Compound; System; Theory; Remark; Bader charge of Te (ground state) [e]; Change in the Bader charge of Te (from the perfect crystal) [e]
zinc-blende cadmium telluride; H_i-v_Te pair, charge -1, atom: Te with 4 Cd at 2.82 to 3.25 Å, 4.3 Å from the defect; r2SCAN meta-GGA; the vacancy's electrons may be shared out unevenly; -0.60; 0.00